Calculated properties

* GaInO<sub>4</sub>Zn (P2/m, monoclinic), vacancy–hafnium complex (V<sub>Ga</sub>–Hf<sub>In</sub>), Ga and Zn ordered in rows, charge -1, spin 1/2, on the In site with 6 O at a mean 2.19 Å, about C1 symmetry, nucleus: Zn with 4 O at 1.95 to 2.00 Å, 1.96 Å from the atom with the most spin, the lower in isotropic coupling's size of 2 such: HSE quadrupole coupling eQVzz/h of ⁶⁷Zn 11.3 MHz, field-gradient asymmetry η 0.87, net spin on the atom (in its Voronoi cell) 0.007 electrons, net s spin on the atom (in its PAW sphere) -0.004 electrons, net p spin on the atom (in its PAW sphere) -0.006 electrons, net d spin on the atom (in its PAW sphere) 0.016 electrons
* bare Ru(0001), Ru atom (bonded to 8 C, and to 3 Ru of the surface) of intact adsorbed (benzene)(1,3-cyclohexadiene)ruthenium, coverage 0.99 per nm²: PBEsol ΔSCF on r²SCAN+rVV10 geometries (remark: not checked against measurements; partly dissociated, with a bond stretched by over 18%; at best metastable, as a reacted form is lower; less sure for a transition metal in a compound) core-level Ru 3d5/2 binding-energy shift (relative to Ru bonded to 10 C in gaseous Ru(C6H6)(chd), after adding the adsorbate-free surface's work function) -0.18 eV